DFT results

ordered ZnTe0.75S0.25 in R3m, #160; r2SCAN meta-GGA; shear modulus: 26 GPa; Young's modulus (Y): 68 GPa
Ca4Cu in C2/m, #12; r2SCAN meta-GGA; volume: 35.0 Å3/atom
Ag2NiF6 in P42/mnm, #136, (101) surface; r2SCAN meta-GGA; surface energy per unit area: 0.46 J/m²
LiCaP in Pnma, #62; G0W0 from r²SCAN; calculated spin-orbit-corrected G0W0 minimum direct gap: 2.58 eV; calculated difference between the direct and fundamental band gaps (G0W0+SOC): 0.00 eV